DFT results

Formula, System, Theory, Remark, Result
bare C54-TiSi2(001) slab, "reaction Hf(NMe2)4 → C8H23HfN4* + H* (by C-H scission; Hf(NMe2)4 = tetrakis(dimethylamido)hafnium) at a full inhibitor layer of butanethiol (bound by BuSH → C4H9S* + H*; 5.1 per nm²), in-plane cell area 1.57 nm², pressure of the gas 10 Pa", transition-state theory on r2SCAN+rVV10, "not checked against measurements; a higher saddle may lie on the way; a product has no bond to the surface, and might desorb; an unconfirmed saddle; the slab has a lower form; with estimated vibrations", "log₁₀ of the net reaction rate per surface site (s⁻¹) at 150 °C, side reactions ignored -40.2; log₁₀ of the net reaction rate per surface site (s⁻¹) at 250 °C, side reactions ignored -33.9; log₁₀ of the net reaction rate per surface site (s⁻¹) at 350 °C, side reactions ignored -29.6"
TiCl4 adsorbate on the clean (111) surface of nickel, "molecular adsorption, coverage 1.20 nm⁻²", r2SCAN+rVV10, "at best metastable, as a reacted form is lower in r2SCAN+rVV10", "total Bader charge summed over the adsorbate atoms, net of nuclear charge -0.67 e; adsorption-induced work function change -0.15 eV; size of the Hirshfeld-partitioned spin moment on the adsorbed species 0.01 μB"
bare monoclinic HfO2(-111) slab, "one impact of a neutral 25 eV H atom, perpendicular impact on a slab at 0 K, lateral offsets of 0.80 Å from O lying 1.2 Å below the uppermost host atom and 1.59 Å from Hf lying 1.2 Å below it, depth negative above that atom", r2SCAN molecular dynamics, "one trajectory, not a mean", "E_kin,slab(t = 0.1 fs) 0.00 eV; E_kin,slab(t = 1 fs) 0.00 eV; E_kin,slab(t = 1.9 fs) 0.00 eV; E_kin,slab(t = 2.9 fs) 0.00 eV; E_kin,slab(t = 3.8 fs) 0.00 eV; E_kin,slab(t = 4.7 fs) 0.03 eV"
bare α-Al2O3(0001), "etch step SF4(g) → F (on 1 Al) + SF3 (near the surface, with no covalent bond to it), where the SF3 is held as a cation (SF4 breaking its S-F bond), 1.37 nm² cell", r2SCAN+rVV10, charges from the smooth valence density, transition-state Bader charge summed over all atoms of the incoming gas -0.22 e; total Bader charge Q of the gas-derived atoms in the adsorbed-product structure -0.20 e
MoSi2-type Ti2Zn, -, PBEsol + Boltzmann transport with electron-phonon scattering, the same calculation in r2SCAN missed its lab check on Hall coefficients for a constant mean free path, "ordinary Hall coefficient R0 at 295 K in a weak field parallel to a (negative for electron-like carriers) -1.27 ×10⁻¹⁰ m³/C; ordinary weak-field Hall coefficient at 295 K with the field along the c axis (negative for electron-like carriers) -0.529 ×10⁻¹⁰ m³/C; ordinary Hall coefficient R0 in the weak-field limit at 295 K, averaged over directions (negative for electron-like carriers) -1.02 ×10⁻¹⁰ m³/C; phonon-limited Hall mobility at 295 K from direction-averaged transport coefficients 2.1 cm² V⁻¹ s⁻¹"
gaseous WH2Cl3, name: trichlorodihydridotungsten, B2GP-PLYP-D3(BJ)//ωB97X-D3(BJ), not checked against measurements; a structure keeps a stray imaginary mode, vertical ionisation energy (VIE) 8.28 eV; adiabatic ionization potential 8.11 eV; E(neutral) − E(anion) with both at the neutral equilibrium geometry 1.60 eV; AEA 2.19 eV
amorphous WO3 with 4.1 OH per nm² (a model of tungsten's native oxide), "reaction O-H* + Ru(cymene)(chd) → O-Ru(chd)(cymene·H)* (Ru(cymene)(chd) = (1,3-cyclohexadiene)(p-cymene)ruthenium), 1.46 nm² cell", optB88-vdW//r2SCAN+rVV10, r2SCAN+rVV10 missed its lab check on barriers; a lower path may exist; one patch of a glass that a learned potential made, ΔETS (vs. separated reactants) 0.40 eV
beta-Si3N4 (0001) with 6.0 OH and 6.0 NH groups per nm², "full inhibitor layer of trimethoxy(propyl)silane (bound by Si(nPr)(OMe)3 + H* → SiC5H13O2* + CH4O), grafting density 2.0 molecules/nm², 1.50 nm² simulation cell", optB88-vdW//r2SCAN+rVV10, r2SCAN+rVV10 missed its lab check on layers' densities and losses; the slab has a lower form; this layer may not form, total reaction energy of the layer divided by its number of molecules -1.01 eV; adsorption reaction energy of the weakest-bound molecule in the layer (negative = exothermic) -1.24 eV